DFT results

Task: estimate the HSE06 result for BeInAlSiN4 (Pc).
Answer: calculated band gap 4.3 eV

Task: estimate the r2SCAN result for Al2O3 (R-3m, no. 166).
Answer: calculated band gap 3.2 eV
Experiment gives Al2O3 (phase not stated) a band gap of 8.8 eV (approximate).